First-principles data

Q: What does N12 give for tetragonal WMo (100) in P4/nmm (11.1 Å thin film)?
A: The work function Φ is 4.32 eV.

Task: estimate the HSE06 result for tetragonal Sc6GaN7 in I4/mmm.
Answer: calculated largest spacing between adjacent energy levels near the Fermi level 1.065 eV and calculated HOMO-LUMO energy gap ΔE_HL 1.065 eV